rev-vdW-DF2 gives the reaction cyclo[CH2CH2CH2CH2CH]* → cyclo[CH2CH2CH2CHCH]* + H* on Si/Ti-terminated C54-TiSi2(131) (axes a < b < c) a breaking C-H bond distance at the TS of 1.71 Å, an imaginary frequency of the transition state (magnitude, rigid slab) of 558 cm-1, a net Bader charge on the adsorbate in the activated complex of -0.57 e and a ΔE_ZPE‡ for the forward reaction of -0.15 eV. rev-vdW-DF2 gives the elementary step HCOOH* → COOH* + H* on EtCp-covered Rh(211) (1.7 EtCp nm⁻²) (surface cell area 1.78 nm²) a breaking C-H bond distance at the TS of 1.33 Å, an imaginary frequency of the transition state (magnitude, rigid slab) of 225 cm-1, a net Bader charge on the adsorbate in the activated complex of -0.34 e and a ΔE_ZPE‡ for the forward reaction of -0.10 eV. rev-vdW-DF2 predicts that the reaction Ir(MeCp)(chd)* → Ir(cyclo[CH2CHCHCHCHCH])(MeCp)* + H* on Ir(211) precovered with 1.6 (MeCp) per nm² (1.82 nm² cell, chd: 1,3-cyclohexadiene) has a breaking C-H bond distance at the TS of 1.49 Å, an imaginary frequency of the transition state (magnitude, rigid slab) of 832 cm-1, a net Bader charge on the adsorbate in the activated complex of -0.37 e and a ΔE_ZPE‡ for the forward reaction of -0.11 eV. rev-vdW-DF2 predicts that the reaction CH3C(CH2)CH2* → tmm* + H* on Al/Ru-terminated RuAl(110) (tmm: trimethylenemethane) (remark: a stray imaginary mode, so a lower structure may lie near) has a breaking C-H bond distance at the TS of 1.46 Å, an imaginary frequency of the transition state (magnitude, rigid slab) of 777 cm-1, a net Bader charge on the adsorbate in the activated complex of -0.51 e and a ΔE_ZPE‡ for the forward reaction of -0.12 eV. rev-vdW-DF2 predicts that the reaction Rh(Cp)* → Rh(cyclo[CCHCHCHCH])* + H* on Si-terminated MnP-type RhSi(011) (axes b < a < c) precovered with 15.2 Si per nm² (surface cell area 1.58 nm²) (remark: the surface itself rearranges) has a breaking C-H bond distance at the TS of 1.50 Å, an imaginary frequency of the transition state (magnitude, rigid slab) of 1101 cm-1, a net Bader charge on the adsorbate in the activated complex of -2.04 e and a ΔE_ZPE‡ for the forward reaction of -0.18 eV. rev-vdW-DF2 predicts that the reaction Ru(Me-amd)2(CO)2* + O* → Ru(CH3NC(CH3)NCH2)(Me-amd)(CO)2* + OH* on Ru(0001) precovered with 5.0 O per nm² (1.59 nm² cell, Me-amd: N,N'-dimethylacetamidinate) has a breaking C-H bond distance at the TS of 1.35 Å, a TS H···O distance (bond formation) of 1.36 Å, an imaginary frequency of the transition state (magnitude, rigid slab) of 1450 cm-1, a net Bader charge on the adsorbate in the activated complex of -1.30 e and a ΔE_ZPE‡ for the forward reaction of -0.12 eV. rev-vdW-DF2 predicts that H loss from adsorbed CH3CH2OH to give CH2CH2OH* and H* on Mo(110) after preadsorption of 2.3 C5H5 per nm² (surface cell area 1.75 nm²) has a breaking C-H bond distance at the TS of 1.47 Å, an imaginary frequency of the transition state (magnitude, rigid slab) of 1067 cm-1, a net Bader charge on the adsorbate in the activated complex of -0.45 e and a ΔE_ZPE‡ for the forward reaction of -0.16 eV. rev-vdW-DF2 gives CH3CH2CH2(ads) → CH3CH2CH(ads) + H(ads) on Al/Cu-terminated θ-CuAl2(101) a breaking C-H bond distance at the TS of 1.95 Å, an imaginary frequency of the transition state (magnitude, rigid slab) of 836 cm-1, a net Bader charge on the adsorbate in the activated complex of -0.99 e and a ΔE_ZPE‡ for the forward reaction of -0.16 eV. rev-vdW-DF2 predicts that the elementary step cyclo[CH2CH2CH2CHCH]* → cyclo[CH2CH2CHCHCH]* + H* on the Hf/N-terminated HfN(100) surface has a breaking C-H bond distance at the TS of 1.70 Å, an imaginary frequency of the transition state (magnitude, rigid slab) of 750 cm-1, a net Bader charge on the adsorbate in the activated complex of -1.15 e and a ΔE_ZPE‡ for the forward reaction of -0.14 eV. rev-vdW-DF2 predicts that the reaction NiCp(NO)* → Ni(cyclo[CCHCHCHCH])(NO)* + H* on Ni/Si-terminated NiSi(111) precovered with 2.6 H per nm² (surface cell area 1.16 nm²) (remark: the layer rearranges into a higher form than its reference, and a lower one may exist) has a breaking C-H bond distance at the TS of 1.57 Å, an imaginary frequency of the transition state (magnitude, rigid slab) of 1239 cm-1, a net Bader charge on the adsorbate in the activated complex of -2.69 e and a ΔE_ZPE‡ for the forward reaction of -0.21 eV. rev-vdW-DF2 gives the reaction Co(acac)2* → Co(CH3C(O)CHC(CH2)O)(acac)* + H* on Co/Si-terminated CoSi(100) precovered with 6.4 Cl per nm² (1.56 nm² cell, acac: acetylacetonate) a breaking C-H bond distance at the TS of 1.66 Å, an imaginary frequency of the transition state (magnitude, rigid slab) of 671 cm-1, a net Bader charge on the adsorbate in the activated complex of -0.13 e and a ΔE_ZPE‡ for the forward reaction of -0.13 eV. rev-vdW-DF2 gives the reaction cyclo[C(CH2)CCHCHCH]* → cyclo[C(CH)CCHCHCH]* + H* on Si-terminated PtSi(011) (axes b < a < c) precovered with 15.8 Si per nm² (surface cell area 1.58 nm²) (remark: the surface itself rearranges; the layer rearranges into a higher form than its reference, and a lower one may exist; the search may have missed a lower arrangement of the layer) a breaking C-H bond distance at the TS of 1.98 Å, an imaginary frequency of the transition state (magnitude, rigid slab) of 465 cm-1, a net Bader charge on the adsorbate in the activated complex of -2.57 e and a ΔE_ZPE‡ for the forward reaction of -0.17 eV. rev-vdW-DF2 gives the Ti(CH3)Cl3* → Ti(CH2)Cl3* + H* step on Al3Ti(110) with Al termination and 17.1 H per nm² preadsorbed (surface cell area 1.4 nm²) (remark: the search may have missed a lower arrangement of the layer; a lower path may have been missed) a breaking C-H bond distance at the TS of 1.51 Å, an imaginary frequency of the transition state (magnitude, rigid slab) of 1095 cm-1, a net Bader charge on the adsorbate in the activated complex of -1.40 e and a ΔE_ZPE‡ for the forward reaction of -0.16 eV. rev-vdW-DF2 gives the reaction Cu(P(CH3)3)(acac)* → Cu(CH3C(O)CHC(CH2)O)(P(CH3)3)* + H* on Al/Cu-terminated η2-CuAl(001) (axes b < c < a) (acac: acetylacetonate) a breaking C-H bond distance at the TS of 1.60 Å, an imaginary frequency of the transition state (magnitude, rigid slab) of 818 cm-1, a net Bader charge on the adsorbate in the activated complex of -1.74 e and a ΔE_ZPE‡ for the forward reaction of -0.14 eV. rev-vdW-DF2 predicts that CH2C(CH)CH2* → CH2C(C)CH2* + H* on the Al-terminated Ni2Al3(10-11) surface has a breaking C-H bond distance at the TS of 1.79 Å, an imaginary frequency of the transition state (magnitude, rigid slab) of 1188 cm-1, a net Bader charge on the adsorbate in the activated complex of -2.92 e and a ΔE_ZPE‡ for the forward reaction of -0.17 eV.